{"compound": "La3BC2Br2", "space_group": "Pnma, No. 62", "method": "r²SCAN", "σ_abs/V for a small spherical nanoparticle in water at λ = 400–700 nm [μm²/μm³]": 14, "σ_abs/V for a small spherical nanoparticle in water at λ = 700–1350 nm [μm²/μm³]": 15}
{"compound": "RhPtZn", "space_group": "Cm", "method": "r²SCAN", "σ_abs/V for a small spherical nanoparticle in water at λ = 400–700 nm [μm²/μm³]": 16, "σ_abs/V for a small spherical nanoparticle in water at λ = 700–1350 nm [μm²/μm³]": 3.2}
{"compound": "SrMg2GaSi", "space_group": "I4mm", "method": "r²SCAN", "σ_abs/V for a small spherical nanoparticle in water at λ = 400–700 nm [μm²/μm³]": 16, "σ_abs/V for a small spherical nanoparticle in water at λ = 700–1350 nm [μm²/μm³]": 6.9}
{"compound": "PdAg8", "space_group": "I4/mmm, No. 139", "method": "r²SCAN", "σ_abs/V for a small spherical nanoparticle in water at λ = 400–700 nm [μm²/μm³]": 38, "σ_abs/V for a small spherical nanoparticle in water at λ = 700–1350 nm [μm²/μm³]": 1.1}
{"compound": "Ni3AlSi", "space_group": "C2/m, No. 12", "method": "r²SCAN", "σ_abs/V for a small spherical nanoparticle in water at λ = 400–700 nm [μm²/μm³]": 20, "σ_abs/V for a small spherical nanoparticle in water at λ = 700–1350 nm [μm²/μm³]": 6.5}
{"compound": "Ca3Al4Si2", "space_group": "P-62m, No. 189", "method": "r²SCAN", "σ_abs/V for a small spherical nanoparticle in water at λ = 400–700 nm [μm²/μm³]": 13, "σ_abs/V for a small spherical nanoparticle in water at λ = 700–1350 nm [μm²/μm³]": 4.4}
{"compound": "PaGe3", "space_group": "Pm-3m, No. 221", "method": "r²SCAN", "σ_abs/V for a small spherical nanoparticle in water at λ = 400–700 nm [μm²/μm³]": 11, "σ_abs/V for a small spherical nanoparticle in water at λ = 700–1350 nm [μm²/μm³]": 5.1}
{"compound": "La3PdAu2Hg2In", "space_group": "Amm2, No. 38", "method": "r²SCAN", "σ_abs/V for a small spherical nanoparticle in water at λ = 400–700 nm [μm²/μm³]": 22, "σ_abs/V for a small spherical nanoparticle in water at λ = 700–1350 nm [μm²/μm³]": 5.1}
{"compound": "Y6SnTe2Se3", "space_group": "C2/m, No. 12", "method": "r2SCAN+rVV10", "σ_abs/V for a small spherical nanoparticle in water at λ = 400–700 nm [μm²/μm³]": 21, "σ_abs/V for a small spherical nanoparticle in water at λ = 700–1350 nm [μm²/μm³]": 14}
{"compound": "Sr2Ir5Si4", "space_group": "Fmmm", "method": "r²SCAN", "σ_abs/V for a small spherical nanoparticle in water at λ = 400–700 nm [μm²/μm³]": 20, "σ_abs/V for a small spherical nanoparticle in water at λ = 700–1350 nm [μm²/μm³]": 5.0}
{"compound": "SrTiNi2", "space_group": "P4/mmm, No. 123", "method": "r²SCAN", "σ_abs/V for a small spherical nanoparticle in water at λ = 400–700 nm [μm²/μm³]": 18, "σ_abs/V for a small spherical nanoparticle in water at λ = 700–1350 nm [μm²/μm³]": 5.3}
{"compound": "TaCoAs", "space_group": "P-62m, No. 189", "method": "r²SCAN", "σ_abs/V for a small spherical nanoparticle in water at λ = 400–700 nm [μm²/μm³]": 12, "σ_abs/V for a small spherical nanoparticle in water at λ = 700–1350 nm [μm²/μm³]": 4.4}